Q: What does r²SCAN give for the Al-Si pair (Al_{B}–Si_{B}) in h-boron nitride (P6₃/mmc, no. 194) (+1 charge state, lattice parameters fixed at experimental values) (remark: such values missed their lab check, which had only other elements)?
A: The boron 1s initial-state core-level shift (CLS) in binding energy with respect to the pristine crystal, for the one atom with the lower value among 2 inequivalent types 3.7 Å from the center of the defect is 1.36 eV, the initial-state chemical shift of the boron 1s binding energy, referenced to the perfect lattice, for the atom with the higher value of 2 distinct kinds lying 3.7 Å from the centre of the defect is 1.64 eV, the boron 1s initial-state core-level shift (CLS) in binding energy with respect to the pristine crystal, for the one atom with the lower value among 2 inequivalent types 3.8 Å from the center of the defect is 0.24 eV, the initial-state chemical shift of the boron 1s binding energy, referenced to the perfect lattice, for the atom with the higher value of 2 distinct kinds lying 3.8 Å from the centre of the defect is 0.77 eV, the boron 1s initial-state core-level shift (CLS) in binding energy with respect to the pristine crystal, for the one atom with the lower value among 2 inequivalent types 4.1 Å from the center of the defect is 1.40 eV and the initial-state chemical shift of the boron 1s binding energy, referenced to the perfect lattice, for the atom with the higher value of 2 distinct kinds lying 4.1 Å from the centre of the defect is 1.66 eV.

Task: estimate the r²SCAN result for Sc on B's site in cubic BAs (F-43m) (charge 0) (remark: such values missed their lab check, which had only other elements; one k-point can split like atoms by about 0.3 eV).
Answer: mean initial-state B 1s binding energy shift of 3 atoms at 3.0 Å from the defect centre, relative to the pristine crystal 0.29 eV, mean initial-state B 1s binding energy shift of 2 atoms at 3.6 Å from the defect centre, relative to the pristine crystal 0.00 eV and mean initial-state B 1s binding energy shift of 3 atoms at 3.8 Å from the defect centre, relative to the pristine crystal -0.12 eV